First-principles data

keatite (SiO2), under uniaxial strain of +1.5% in the [001] direction, other dimensions fixed
functional: DFT-PBEsol
ΔE vs. the undeformed cell: 0.152 meV/atom
tension-positive uniaxial stress: 0.657 GPa

TaP (I4_1md), +1% strain applied along the [001] axis
functional: PET-OMAD-S+D3(BJ) (machine-learned potential)
ΔE vs. the undeformed cell: 0.938 meV/atom
tension-positive uniaxial stress: 2.007 GPa

Al2CuAgS4 (I-42m), +1.5% equibiaxial strain in (001), other strain components zero
functional: SevenNet-l3i5 (machine-learned potential)
ΔE vs. the undeformed cell: 4.384 meV/atom
avg. in-plane stress (+ = tension): 2.260 GPa

NiFeCaSi2 (I-4m2), (001) plane strained biaxially by -3%
functional: MACE-MPA-0 (machine-learned potential)
ΔE vs. the undeformed cell: 15.26 meV/atom
avg. in-plane stress (+ = tension): -5.393 GPa

RhPtCa2Si2 (P2_1/m), (001) plane strained biaxially by -0.75%
functional: PET-OMat-S (machine-learned potential)
ΔE vs. the undeformed cell: 0.817 meV/atom
avg. in-plane stress (+ = tension): -0.896 GPa

V5Ru2Fe (I4/mmm), -2% uniaxial strain along [001]
functional: MACE-MPA-0 (machine-learned potential)
ΔE vs. the undeformed cell: 3.938 meV/atom
tension-positive uniaxial stress: -4.691 GPa

Sc2H2FBr3 (P3m1), +4.5% shear strain between [11-20] and [0001]
functional: rev-vdW-DF2
ΔE vs. the undeformed cell: 0.704 meV/atom
tangential stress: 0.294 GPa

Ta7Mo (P4/mmm), +2% biaxial strain in the (001) plane, other dimensions held
functional: optPBE-vdW
remark: doubtful
ΔE vs. the undeformed cell: 18.53 meV/atom

In4NAs3 (Pmm2), +1.5% biaxial strain in the (001) plane, other dimensions held
functional: SevenNet-0 (machine-learned potential)
ΔE vs. the undeformed cell: 3.836 meV/atom
avg. in-plane stress (+ = tension): 1.547 GPa

A15 AlV3, (001) plane strained biaxially by +1%
functional: BEEF-vdW
remark: doubtful
ΔE vs. the undeformed cell: -1.099 meV/atom

CrCo2PdN (P4/mmm), +0.8% uniaxial strain along [001]
functional: DFT-r2SCAN
remark: doubtful: two programs disagree under PBEsol
ΔE vs. the undeformed cell: 0.208 meV/atom
tension-positive uniaxial stress: 0.802 GPa

VZr8 (I4/mmm), (001) plane strained biaxially by -3%
functional: PET-OMat-S (machine-learned potential)
ΔE vs. the undeformed cell: 3.072 meV/atom
avg. in-plane stress (+ = tension): -0.282 GPa

Pb6CdS7 (I4/mmm), +1% biaxial strain in the (001) plane, other dimensions held
functional: PET-OMAD-S (machine-learned potential)
ΔE vs. the undeformed cell: 2.069 meV/atom
avg. in-plane stress (+ = tension): 1.290 GPa

YNiIn (P-62m), +3% biaxial strain in the (10-10) plane, other dimensions held
functional: DFT-PBEsol
remark: doubtful
ΔE vs. the undeformed cell: 20.88 meV/atom

ordered In0.5Al0.5P0.25As0.75 (Cmm2), (001) plane strained biaxially by -1.5%
functional: DFT-PBEsol
ΔE vs. the undeformed cell: 3.458 meV/atom
avg. in-plane stress (+ = tension): -1.471 GPa

BaSr2Ti3O9 (P4/mmm), +2% biaxial strain in the (100) plane
functional: DFT-PBEsol
ΔE vs. the undeformed cell: 10.13 meV/atom
avg. in-plane stress (+ = tension): 6.738 GPa

α′-Ag3In (Pm-3m), +1.2% uniaxial strain along [111]
functional: PET-OMat-S (machine-learned potential)
ΔE vs. the undeformed cell: 0.679 meV/atom
tension-positive uniaxial stress: 0.936 GPa

B2 AlPd (Pm-3m), -0.5% strain applied along the [111] axis
functional: MACE-MPA-0 (machine-learned potential)
ΔE vs. the undeformed cell: 0.227 meV/atom
tension-positive uniaxial stress: -1.018 GPa

Ni2PdWGe2 (P4mm), sheared by +3.38% between the [110] and [001] axes
functional: MACE-MPA-0 (machine-learned potential)
ΔE vs. the undeformed cell: 2.318 meV/atom
tangential stress: 1.585 GPa

InGa6As5Bi2 (Imm2), +0.75% biaxial strain in the (001) plane
functional: PET-MAD-S 1.6 (machine-learned potential)
ΔE vs. the undeformed cell: 0.777 meV/atom
avg. in-plane stress (+ = tension): 0.635 GPa

TeAs2 (P-3m1), +1.5% uniaxial strain along [1-100]
functional: r²SCAN+D3(BJ)
ΔE vs. the undeformed cell: 1.219 meV/atom
tension-positive uniaxial stress: 1.129 GPa

Al3Ga2InN6 (P3m1), (0001) plane strained biaxially by -2.25%
functional: DFT-PBEsol
ΔE vs. the undeformed cell: 15.17 meV/atom
avg. in-plane stress (+ = tension): -9.525 GPa

GaBP2 (P3m1), (11-20) plane strained biaxially by +0.8%
functional: DFT-r2SCAN
ΔE vs. the undeformed cell: 1.844 meV/atom
avg. in-plane stress (+ = tension): 2.338 GPa

HfTiCoIn (P4mm), +1% uniaxial strain along [110]
functional: SevenNet-l3i5 (machine-learned potential)
ΔE vs. the undeformed cell: 0.426 meV/atom
tension-positive uniaxial stress: 0.771 GPa

Ge4SiC5 (Cm), +1.5% uniaxial strain along [010], other dimensions held
functional: DFT-PBEsol
ΔE vs. the undeformed cell: 2.255 meV/atom
tension-positive uniaxial stress: 4.032 GPa

Zn4Cd2MgTe7 (R3m), +1.5% equibiaxial strain in (0001), other strain components zero
functional: MACE-MPA-0 (machine-learned potential)
ΔE vs. the undeformed cell: 4.075 meV/atom
avg. in-plane stress (+ = tension): 1.291 GPa

CdPd7 (Fm-3m), (110) plane strained biaxially by +1.2%
functional: GFN1-xTB (tight binding)
ΔE vs. the undeformed cell: 1.664 meV/atom
avg. in-plane stress (+ = tension): 1.466 GPa

GaAgP2Se6 (P-31c), (0001) plane strained biaxially by +0.5%
functional: CHGNet 0.3.0+D3(BJ) (machine-learned potential)
ΔE vs. the undeformed cell: 0.223 meV/atom
avg. in-plane stress (+ = tension): 0.265 GPa

W3Mo3Pt2 (P-4m2), +2.4% biaxial strain in the (001) plane, other dimensions held
functional: PET-OMat-S (machine-learned potential)
ΔE vs. the undeformed cell: 29.27 meV/atom
avg. in-plane stress (+ = tension): 11.87 GPa

Al4Cu5Pt (P3m1), (0001) plane strained biaxially by -1.2%
functional: SevenNet-l3i5 (machine-learned potential)
ΔE vs. the undeformed cell: 2.952 meV/atom
avg. in-plane stress (+ = tension): -2.966 GPa

In2AuNi3 (P6/mmm), (0001) plane strained biaxially by -0.8%
functional: PET-OMat-S (machine-learned potential)
ΔE vs. the undeformed cell: 1.507 meV/atom
avg. in-plane stress (+ = tension): -1.801 GPa

Pd2Ta5 (I4/mmm), under uniaxial strain of +3.6% in the [100] direction, other dimensions fixed
functional: EAM (force field)
ΔE vs. the undeformed cell: 15.89 meV/atom
tension-positive uniaxial stress: 8.007 GPa